DFT results

Q: What does r2SCAN, of the electrons alone, at long wavelengths give for the lithium scandium selenide LiScSe$_2$ (space group R$\bar{3}$m, no. 166)?
A: The Δn is 0.385 and the refractive index (RI) is 2.678.

Q: What does r2SCAN, of the electrons alone, at long wavelengths give for Ge1 Hg2 Te4 (space group I$\bar{4}$, no. 82)?
A: The Δn is 0.080 and the refractive index (RI) is 3.640.

Task: estimate the r2SCAN, of the electrons alone, at long wavelengths result for the potassium vanadium bromide KVBr$_6$ (space group R$\bar{3}$, no. 148).
Answer: Δn 0.268 and refractive index (RI) 3.149

Task: estimate the r2SCAN, of the electrons alone, at long wavelengths result for As1 O4 Tl3 (space group P6$_3$, no. 173).
Answer: Δn 0.074 and refractive index (RI) 2.180

Q: What does r2SCAN, of the electrons alone, at long wavelengths give for TlLuS2 (space group R-3m)?
A: The Δn is 0.138 and the refractive index (RI) is 2.615.

Task: estimate the HSE06, of the electrons alone, at long wavelengths result for O2 Si1 (space group P6/mmm, no. 191).
Answer: Δn 0.060 and refractive index (RI) 1.392
As measured, O2 Si1 (amorphous, vitreous silica) has a refractive index of 1.45. As measured, O2 Si1 (quartz, P3121) has a size of the birefringence of 0.009 (approximate value).

Task: estimate the r2SCAN, of the electrons alone result for Bi1 I1 Te1 (space group F$\bar{4}$3m, no. 216).
Answer: Δn 0.000 and refractive index (RI) 2.921

Q: What does r2SCAN, of the electrons alone, at long wavelengths give for the lithium calcium lutetium selenide LiCa$_2$LuSe$_4$ (space group Cmmm, no. 65)?
A: The Δn is 0.093 and the refractive index (RI) is 2.341.

Q: What does r2SCAN, of the electrons alone give for Ca2 Sb1 Te4 Tl1 (space group Cmmm, no. 65)?
A: The Δn is 0.290 and the refractive index (RI) is 4.134.

Task: estimate the r2SCAN, of the electrons alone, at long wavelengths result for paraelectric SbSI.
Answer: Δn 0.953 and refractive index (RI) 3.009
As measured, SbSI (phase not stated) has a refractive index of 2.7 (least principal value).

Task: estimate the r2SCAN, of the electrons alone result for Bi1 I1 Se1 (space group Pnma, no. 62).
Answer: Δn 0.636 and refractive index (RI) 3.043

Q: What does r2SCAN, of the electrons alone give for BaV2O6 (space group C2/m)?
A: The Δn is 0.273 and the refractive index (RI) is 2.217.

Q: What does r2SCAN, of the electrons alone, at long wavelengths give for Ga2SnSiS6 (space group P1)?
A: The Δn is 0.143 and the refractive index (RI) is 2.415.

Q: What does r2SCAN, of the electrons alone, at long wavelengths give for Ba2 O6 P1 Y1 (space group Fm$\bar{3}$m, no. 225)?
A: The Δn is 0.000 and the refractive index (RI) is 2.030.

Task: estimate the r2SCAN, of the electrons alone, at long wavelengths result for the beryllium gallium telluride BeGa$_2$Te$_4$ (space group I$\bar{4}$, no. 82).
Answer: Δn 0.014 and refractive index (RI) 2.995

Task: estimate the r2SCAN, of the electrons alone result for Cl1 Te1 (space group R$\bar{3}$m, no. 166).
Answer: Δn 1.490 and refractive index (RI) 3.443

Task: estimate the r2SCAN, of the electrons alone, at long wavelengths result for Na1 P2 Sb1 Se6 (space group P2$_1$, no. 4).
Answer: Δn 0.190 and refractive index (RI) 2.780

Task: estimate the r2SCAN, of the electrons alone, at long wavelengths result for As2 Se6 Sn1 Tl2 (space group P$\bar{3}$, no. 147).
Answer: Δn 0.452 and refractive index (RI) 3.173

Q: What does r2SCAN, of the electrons alone give for the cadmium aluminum chloride CdAlCl$_4$ (space group C2/m, no. 12)?
A: The Δn is 0.140 and the refractive index (RI) is 1.712.

Task: estimate the r2SCAN, of the electrons alone, at long wavelengths result for the zirconium bromide ZrBr$_2$ (space group C2/m, no. 12).
Answer: Δn 2.518 and refractive index (RI) 3.251

Q: What does r2SCAN, of the electrons alone give for Cl2 I1 Ir1 (space group C2/m, no. 12)?
A: The Δn is 0.506 and the refractive index (RI) is 2.335.

Task: estimate the r2SCAN, of the electrons alone, at long wavelengths result for the palladium titanium sulfide PdTiS$_2$ (space group P3m1, no. 156).
Answer: Δn 0.329 and refractive index (RI) 5.975

Task: estimate the r2SCAN, of the electrons alone, at long wavelengths result for Re1 S1 Te1 (space group F$\bar{4}$3m, no. 216).
Answer: Δn 0.000 and refractive index (RI) 3.935

Q: What does r2SCAN, of the electrons alone, at long wavelengths give for TlSeCN (space group P4/nmm)?
A: The Δn is 0.558 and the refractive index (RI) is 2.193.

Q: What does r2SCAN, of the electrons alone, at long wavelengths give for Br1 Cl1 Pb1 (space group Pnma, no. 62)?
A: The Δn is 0.062 and the refractive index (RI) is 2.330.

Q: What does HSE06, of the electrons alone, at long wavelengths give for the sodium titanium oxide Na$_2$Ti$_6$O$_{13}$ (space group C2/m, no. 12)?
A: The Δn is 0.228 and the refractive index (RI) is 2.073.

Q: What does r2SCAN, of the electrons alone, at long wavelengths give for F1 O7 Ta3 (space group Pmma, no. 51)?
A: The Δn is 0.391 and the refractive index (RI) is 2.137.

Q: What does r2SCAN, of the electrons alone, at long wavelengths give for RbSc5Te8 (space group C2/m)?
A: The Δn is 0.355 and the refractive index (RI) is 3.085.

Q: What does r2SCAN, of the electrons alone, at long wavelengths give for LiAlGeO4 (space group R3)?
A: The Δn is 0.018 and the refractive index (RI) is 1.636.

Q: What does r2SCAN, of the electrons alone, at long wavelengths give for Li1 Mg1 O4 P1 (space group Pna2$_1$, no. 33)?
A: The Δn is 0.012 and the refractive index (RI) is 1.526.

Task: estimate the r2SCAN, of the electrons alone, at long wavelengths result for CsCuMg2Te3 (space group Ama2).
Answer: Δn 0.012 and refractive index (RI) 2.411

Q: What does r2SCAN, of the electrons alone give for Au4 P2 S6 (space group C2/m, no. 12)?
A: The Δn is 0.415 and the refractive index (RI) is 2.628.